1. ordered PdTeSe0.5S0.5, two-dimensional structure: HSE06+D3(BJ) electronic density of states near the Fermi level (within about 0.4 eV) 0.319 states/eV per atom
2. RbCN5O2 (P1, #1), Ba substituting for Rb, 1 in 4: AM05 cell spin magnetic moment 0.999 Bohr magnetons, largest atomic spin magnetic moment 0.197 Bohr magnetons
3. Ge3Si (Cmcm), neutral Si-on-Ge antisite (next to 4 Ge), 32-atom cell: LAK theoretical widest band gap in the vicinity of the Fermi level 0.866 eV, theoretical energy of the lowest unoccupied state relative to the highest occupied state 0.866 eV
4. Ge2Si3C2 (R3m), As substituting for Ge (site 1 of 4), 1 in 12: DFT (LDA) electronic density of states near the Fermi level (within about 0.4 eV) 0.165 states/eV per atom
5. Mo5Ta(11-20) (P-3m1, #164), 4.5 Å film: DFT-HSE06 electron work function 4.5 eV
6. In3Ni3Lu2Y (Amm2, #38): MACE-MPA-0 (machine-learned potential) isotropic shear modulus μ (Hill approximation) 37.30 GPa, isotropic Young's modulus in the Voigt–Reuss–Hill (VRH) scheme 97.47 GPa, maximum phonon frequency at Γ (simulation cell) 179.6 1/cm, mixing energy relative to YNiIn and LuNiIn in the P-62m structure 0.426 meV/atom, Voigt-Reuss-Hill Poisson ratio ν_VRH 0.307, polycrystalline longitudinal sound velocity 3.872 km/s
7. Ga4P3Sb (I-42m), Si substituting for P (site 2 of 2), 1 in 12: DFT-r2SCAN lattice parameter a 5.602 Å, lattice constant c 11.34 Å, mean dopant-site bond length (CN = 4) 2.398 Å, volumetric strain based on volume per atom 0.443 %
8. Ni3Pt3Co(010) (Imm2, #44), 7.2 Å film: DFT-PBEsol net magnetization 0.7 Bohr magnetons per atom
9. MgS2C2O6F6 (R-3, #148): rVV10 bulk modulus 16 GPa
10. Al4Cu3Mn (P4/mmm, #123): optPBE-vdW electronic density of states near the Fermi level (within about 0.4 eV) 0.385 states/eV per atom, spin polarization ratio near the Fermi energy -22.79 %, largest atomic spin magnetic moment 2.421 Bohr magnetons
11. Mo3TaS6Te2 (Cm, #8): r²SCAN+D3(BJ) mean atomic volume 20 A^3/atom
12. ZnBeSe2 (P-4m2, #115), S substituting for Se, 1 in 16: SOGGA (remark: doubtful: it includes the strain energy of another functional's geometry) ΔE_sub -0.4 eV